Formula	System	Method	Remark	Activation barrier for moving 10 Å from the ground-state site [eV]
gold interstitial in amorphous Si2N2O	charge 0, mean over cells	PBEsol on r2SCAN geometries	not checked against measurements; a learned potential made the glass; charge or spin leaves the guest in some cells; a lower path may be missing	2.07